First-principles data

r2SCAN meta-GGA predicts that the (01-15) surface of rhombohedral Mn3Fe2 (R-3m) has an adsorption energy of O by r2SCAN of -1.40 eV, an adsorption energy of N by r2SCAN of -1.01 eV and an adsorption energy of N less that of O by r2SCAN of 0.382 eV.
r2SCAN+rVV10 gives the (0001) surface of rhombohedral TlYTe2 (R-3m) an ionization potential of 3.87 eV.
r2SCAN meta-GGA predicts that orthorhombic YIrZn2 (Cmcm) has a bulk modulus of 98 GPa.
r2SCAN, against HSE06's band edges gives Ni at an interstitial site in trigonal Ca3Al3SbSi2O14 (P321) a defect's donor level, below the conduction-band bottom of 1.50 eV and a defect's deepest level, from the nearer band edge of 2.81 eV.